HSE06 predicts that the Zr_{Hf}-Ti_{Hf} associate in HfO2 (space group Pca21) (charge -2, spin 1, about C1 symmetry, nucleus: Hf with 7 O at 2.06 to 2.23 Å, 3.38 Å from the atom with the most spin) (remark: hardly checked against measurements for such a metal; the electron may be partly the host's own; the isotropic part lacks core polarization) has an A_iso(¹⁷⁷Hf) of 3.53 MHz and a ¹⁷⁷Hf anisotropic hyperfine parameter b (A∥ = a + 2b) of -0.11 MHz.